Calculated properties

r2SCAN meta-GGA gives Zr2SnC MAX phase (P63/mmc) a percent expansion of the a axis for 1% volume expansion of 0.35 and a percent c-axis strain at 1% volumetric strain of 0.29.

r2SCAN meta-GGA predicts that MoPt2-type VPt₂ (Immm, orthorhombic) has a percent expansion of the a axis for 1% volume expansion of 0.34, a percentage b-axis strain at 1% volumetric strain of 0.32 and a percent c-axis strain at 1% volumetric strain of 0.34.

r2SCAN meta-GGA gives tantalum pentoxide (C2/m, monoclinic) a percent expansion of the a axis for 1% volume expansion of 0.27, a percentage b-axis strain at 1% volumetric strain of 0.33 and a percent c-axis strain at 1% volumetric strain of 0.40.

r2SCAN meta-GGA gives Ti2GeSi3 (Pmmn) a percent expansion of the a axis for 1% volume expansion of 0.26, a percentage b-axis strain at 1% volumetric strain of 0.22 and a percent c-axis strain at 1% volumetric strain of 0.52.

r2SCAN meta-GGA predicts that ZrGeO4 (I41/a) has a percent expansion of the a axis for 1% volume expansion of 0.26 and a percent c-axis strain at 1% volumetric strain of 0.48.

r2SCAN+rVV10 predicts that Cu2SO4 (Fddd) has a percent expansion of the a axis for 1% volume expansion of 0.67, a percentage b-axis strain at 1% volumetric strain of -0.09 and a percent c-axis strain at 1% volumetric strain of 0.42.

r2SCAN meta-GGA gives CaMgPt (Pnma, orthorhombic) a percent expansion of the a axis for 1% volume expansion of 0.35, a percentage b-axis strain at 1% volumetric strain of 0.32 and a percent c-axis strain at 1% volumetric strain of 0.32.

r2SCAN meta-GGA gives MAB phase manganese aluminum boride (Cmmm, orthorhombic) a percent expansion of the a axis for 1% volume expansion of 0.21, a percentage b-axis strain at 1% volumetric strain of 0.24 and a percent c-axis strain at 1% volumetric strain of 0.55.

r2SCAN meta-GGA gives melilite-type Ba₂ZnGe₂O₇ a percent expansion of the a axis for 1% volume expansion of 0.32 and a percent c-axis strain at 1% volumetric strain of 0.37.

r2SCAN+rVV10 predicts that Bi₄GeTe₇ (P3̄m1, trigonal) has a percent expansion of the a axis for 1% volume expansion of 0.18 and a percent c-axis strain at 1% volumetric strain of 0.64.

r2SCAN meta-GGA gives Sc2RuAl3 (P63/mmc) a percent expansion of the a axis for 1% volume expansion of 0.37 and a percent c-axis strain at 1% volumetric strain of 0.26.

r2SCAN meta-GGA gives PrCdTl (P6₃/mmc, hexagonal) a percent expansion of the a axis for 1% volume expansion of 0.20 and a percent c-axis strain at 1% volumetric strain of 0.60.

r2SCAN meta-GGA predicts that PbFCl-type lanthanum fluorosulfide has a percent expansion of the a axis for 1% volume expansion of 0.31 and a percent c-axis strain at 1% volumetric strain of 0.38.

r2SCAN meta-GGA predicts that Fe₄Al (I4/m, tetragonal) has a percent expansion of the a axis for 1% volume expansion of 0.33 and a percent c-axis strain at 1% volumetric strain of 0.35.

r2SCAN meta-GGA predicts that Y₆BiO₁₂ (R3̄, rhombohedral) (remark: In frozen waves, with the same functional and other k-points, the mode nearest to the one at 115 cm⁻¹ lies at 126, so that frequency is doubtful) has a percent expansion of the a axis for 1% volume expansion of 0.33 and a percent c-axis strain at 1% volumetric strain of 0.35.

r2SCAN meta-GGA predicts that hcp iron has a percent expansion of the a axis for 1% volume expansion of 0.34 and a percent c-axis strain at 1% volumetric strain of 0.33.

r2SCAN meta-GGA gives ordered Mg₀.₂₅Cd₀.₂₅Zn₀.₅O (I4̄2m, tetragonal) a percent expansion of the a axis for 1% volume expansion of 0.27 and a percent c-axis strain at 1% volumetric strain of 0.47.

r2SCAN meta-GGA gives BaFe₂Se₄ (I4/m, tetragonal) a percent expansion of the a axis for 1% volume expansion of 0.34 and a percent c-axis strain at 1% volumetric strain of 0.32.

r2SCAN meta-GGA gives SiO2 (Cmc21) a percent expansion of the a axis for 1% volume expansion of 0.12, a percentage b-axis strain at 1% volumetric strain of 0.39 and a percent c-axis strain at 1% volumetric strain of 0.49.

r2SCAN meta-GGA predicts that Cu₃InO₆ (Cmmm, orthorhombic) has a percent expansion of the a axis for 1% volume expansion of 0.29, a percentage b-axis strain at 1% volumetric strain of 0.24 and a percent c-axis strain at 1% volumetric strain of 0.47.

r2SCAN meta-GGA gives ZnBeS₂ (Cm, monoclinic) a percent expansion of the a axis for 1% volume expansion of 0.33, a percentage b-axis strain at 1% volumetric strain of 0.36 and a percent c-axis strain at 1% volumetric strain of 0.31.

r2SCAN meta-GGA gives PrCo₂Ge₂ (I4/mmm, tetragonal) a percent expansion of the a axis for 1% volume expansion of 0.32 and a percent c-axis strain at 1% volumetric strain of 0.37.

r2SCAN meta-GGA predicts that V3AlC2 (P63/mmc) has a percent expansion of the a axis for 1% volume expansion of 0.33 and a percent c-axis strain at 1% volumetric strain of 0.34.

r2SCAN meta-GGA predicts that MgCuP (Pnma, orthorhombic) has a percent expansion of the a axis for 1% volume expansion of 0.35, a percentage b-axis strain at 1% volumetric strain of 0.33 and a percent c-axis strain at 1% volumetric strain of 0.31.